At the HSE06 hybrid DFT level, a cobalt-for-zinc substitution (Co(Zn)) in zinc monoxide (0 charge state, S = 3/2, near-C3v symmetry) shows a summed spin population Σρ(Co) of 2.73 electrons, a summed spin population Σρ(O) of 0.25 electrons and a summed spin population Σρ(Zn) of 0.02 electrons.
According to PBEsol on HSE06 geometries, a cobalt-for-gallium substitution (Co(Ga)) in beta-gallium sesquioxide (C2/m) (defect charge -1, S = 3/2, Ga position (6 × O, d_avg = 2.00 Å), ~Cs point symmetry) has a summed spin population Σρ(Co) of 2.62 electrons, a summed spin population Σρ(Ga) of -0.01 electrons and a summed spin population Σρ(O) of 0.39 electrons.
According to PBEsol on HSE06 geometries, Co on Ga's site in wurtzite GaN (P63mc) (charge 0, spin 2, about Cs symmetry) (remark: not a gapped ground state in this method) has a summed spin population Σρ(Co) of 2.74 electrons, a summed spin population Σρ(Ga) of 0.15 electrons and a summed spin population Σρ(N) of 1.11 electrons.
At the PBEsol on HSE06 geometries level, cobalt on a lattice site (Co(Si)) in elemental silicon (q = -1, S = 1, approx. Cs point group) shows a summed spin population Σρ(Co) of 1.02 electrons and a summed spin population Σρ(Si) of 0.98 electrons.
According to HSE06 hybrid DFT, a cobalt-for-indium substitution (Co(In)) in bixbyite diindium trioxide (Ia-3) (q = 0, S = 2, 6-coordinate In site, mean In–O distance 2.18 Å, near-S6 symmetry) has a summed spin population Σρ(Co) of 3.23 electrons, a summed spin population Σρ(In) of 0.02 electrons and a summed spin population Σρ(O) of 0.75 electrons.
According to PBEsol on HSE06 geometries, a cobalt-for-hafnium substitution (Co(Hf)) in monoclinic hafnium(IV) oxide (P2_1/c) (net charge +1, spin quantum number 1, approx. C1 local symmetry) (remark: a lower, rearranged state exists; the ground state is unsure; another electronic state than HSE06's) has a summed spin population Σρ(Co) of 1.08 electrons, a summed spin population Σρ(Hf) of -0.01 electrons and a summed spin population Σρ(O) of 0.93 electrons.